We ran DFT-r2SCAN on Sc3RhC4 (Immm) and found that its R at λ = 450 nm is 41 %, its R at λ = 550 nm is 44 %, its R at λ = 633 nm is 42 % and its R at λ = 650 nm is 42 %. We ran DFT-r2SCAN on ThMo2Si2C (P4/mmm) and found that its R at λ = 450 nm is 48 %, its R at λ = 550 nm is 50 %, its R at λ = 633 nm is 57 % and its R at λ = 650 nm is 57 %. When YPdCu4 (P-6m2) is calculated with DFT-r2SCAN, the R at λ = 450 nm is 52 %, the R at λ = 550 nm is 55 %, the R at λ = 633 nm is 61 % and the R at λ = 650 nm is 62 %. We ran DFT-r2SCAN on LuIr2 (Fd-3m) and found that its R at λ = 450 nm is 65 %, its R at λ = 550 nm is 67 %, its R at λ = 633 nm is 65 % and its R at λ = 650 nm is 64 %. We ran DFT-r2SCAN on Mg7Ag2Zn2 (Imm2) and found that its R at λ = 450 nm is 85 %, its R at λ = 550 nm is 86 %, its R at λ = 633 nm is 84 % and its R at λ = 650 nm is 84 %. When LaAcSn6 (P4/mmm) is calculated with DFT-r2SCAN, the R at λ = 450 nm is 68 %, the R at λ = 550 nm is 70 %, the R at λ = 633 nm is 73 % and the R at λ = 650 nm is 73 %. When Fe2Rh5Cu (I4/mmm) is calculated with DFT-r2SCAN, the R at λ = 450 nm is 70 %, the R at λ = 550 nm is 72 %, the R at λ = 633 nm is 71 % and the R at λ = 650 nm is 71 %. We ran DFT-r2SCAN on TiV2Fe (Immm) and found that its R at λ = 450 nm is 61 %, its R at λ = 550 nm is 64 %, its R at λ = 633 nm is 63 % and its R at λ = 650 nm is 63 %.